[EAM (force field)] CoFePd (space group Pmm2) (remark: without LO-TO splitting): highest zone-center phonon = 265 cm⁻¹
[PBEsol] CoNbNiRu (space group Pmmm): density of states within about 0.2 eV of the Fermi level = 0.893 states/eV per atom, mean Fermi velocity = 3.029 10⁵ m/s, spin polarisation near the Fermi level = -1.79 %, largest spin moment on one atom = 0.672 μB
[PBE+D3(BJ)] NbWS2Se2 (space group Pm): lattice constant a = 5.678 Å, lattice constant b = 3.282 Å, lattice constant c = 12.42 Å, density = 7.159 g/cm³, mean distance to the nearest neighbour = 2.475 Å, β of the conventional cell = 90.00 °
[PBEsol] AgORb (space group I4/mmm), (100) biaxial strain, ε∥ = -1.5%, ε⊥ = 0: electron effective mass = 0.47 electron masses
[GFN1-xTB (tight binding)] BiPbSbTe4 (space group I-4m2): volume = 31 Å³ per atom
[TPSS] Pb2HfTiO6 (space group P4/mmm), started as Pmmm: energy relative to the P4/mmm structure = 0.00 meV/atom
[PBEsol] titanium aluminide (space group P2/m), applied [001]–[010] shear of +4.5%: computed band gap = 0.0 eV; vs measured: unstrained TiAl (phase not stated): band gap = 0 eV (metallic, no gap)
[HSE06] Ba2ZrTiO6 (space group Amm2), -1.5% biaxial strain in the (001) plane: computed smallest direct gap = 4.656 eV
[r²SCAN] Al2AsGaP2 (space group Imm2), applied [001]–[100] shear of +1.5%: energy relative to the unstrained cell = 0.973 meV/atom, shear stress = 0.983 GPa
[PBE+rVV10L] fcc copper, +2% axial strain in the [111] direction: computed band gap = 0.0 eV; vs measured: unstrained Cu (Fm-3m): band gap = 0 eV (a metal, no gap)
[revPBE] Ag2MnS4Sn (space group I-42m), (001) biaxial strain, ε = +1%: largest spin moment on one atom = 4.080 μB
[PBE] TaZn2 (space group P63/mmc) (remark: doubtful): density of states within about 0.4 eV of the Fermi level = 0.506 states/eV per atom
[PBE+D3(BJ)] rock salt sodium bromide (space group Fm-3m), (001) biaxial strain, ε = -1.2%: energy relative to the unstrained cell = 1.444 meV/atom, mean in-plane stress, positive in tension = -0.747 GPa
[rev-vdW-DF2] SnGeBi2Te5 (space group R3m), +1.2% biaxial strain in the (0001) plane: volume = 34 Å³ per atom
[PET-OMAD-S (machine-learned potential)] 211 MAX phase AlCNb2: formation energy = -0.6 eV per atom
[PBEsol] defect chalcopyrite CdAl2Se4 (space group I-4), +2.4% biaxial strain in the (001) plane: lowest optical phonon at the zone centre (negative if imaginary) = 63.76 cm⁻¹, mean electronic relative permittivity = 6.440, long-wavelength refractive index (mean over directions) = 2.538